Compound	Symmetry	Theory	Result
Ge3C	R3m	DFT (PBE)	lattice constant a 3.663 Å; lattice constant c 18.40 Å; density 5.357 g/cm³; mean distance to the nearest neighbour 2.144 Å; shortest distance from C to its first shell of neighbours 2.008 Å; longest distance from C to its first shell of neighbours 2.195 Å
In2SeS	P-6m2	PET-OMAD-S+D3(BJ) (machine-learned potential)	lowest optical phonon at the zone centre (negative if imaginary) 22.69 cm⁻¹